DFT results

LiNaSb2Se4 (space group Pmm2), uniaxial strain ∥ [001]: +2%
functional: DFT-PBEsol
remark: doubtful: the gap is so narrow that the bands may be inverted
conduction-band effective mass: 0.05 m0

In8Te4Se3S, 2D sheet, both in-plane lattice constants changed by +3%
functional: DFT-PBE
conduction-band effective mass: 0.19 m0

Ge5Si9 (space group R3m), +1% (10-10) biaxial strain, out-of-plane dimension fixed
functional: GFN1-xTB (tight binding)
remark: doubtful: the gap is so narrow that the bands may be inverted
conduction-band effective mass: 0.32 m0

SnGeSi2O8 (space group C2/m)
functional: DFT-PBEsol
conduction-band effective mass: 0.30 m0